DFT results

Within HSE06, NaK2TlBr4 (space group Cmmm) is found to have a computed band gap of 4.49 eV.
TaIr2Cu (space group I4/mmm, tetragonal) ((001)-plane biaxial strain: -1.6%) was studied in OFR2, where its computed band gap equals 0.00 eV.
TiSi2C3 (space group P3m1, trigonal) (at a pressure of 5 GPa) was studied in PBEsol+DMFT, where its computed band gap equals 1.25 eV.
Within TPSS, CaLaPdAu (space group Amm2, orthorhombic) (cell parameters taken from CaLaPdCu) is found to have a computed band gap of 0.00 eV.
Within HSE03, V5Mo2 (space group I4/mmm, tetragonal) (at a pressure of 10 GPa) is found to have a computed band gap of 0.00 eV.
W2TaMo3 (space group P2/m) was studied in HSE06, where its computed band gap equals 0.00 eV.
KBeAs (space group P-6m2) was studied in HSE06, where its computed band gap equals 1.70 eV.
Ga3BP4 (space group R3m, rhombohedral) (under uniaxial strain of +1% in the [0001] direction) was studied in BEEF-vdW, where its computed band gap equals 0.75 eV.
2H-tungsten(IV) selenide (space group P63/mmc, hexagonal) ((0001)-plane biaxial strain: +1.5%) was studied in HSE06, where its computed band gap equals 1.40 eV. When unstrained WSe2 (P63/mmc) is measured, the band gap is 1.2 eV (indirect).
Rb2LiIrBr6 (space group P-3m1) (-2.4% biaxial strain in the (11-20) plane) was studied in RS-DDH, where its computed band gap equals 4.06 eV.
Within HSE06, Nb4RuMo3 (space group P4/mmm) is found to have a computed band gap of 0.00 eV.
MnSeTe (space group P3m1, trigonal) was studied in HSE06, where its computed band gap equals 0.00 eV.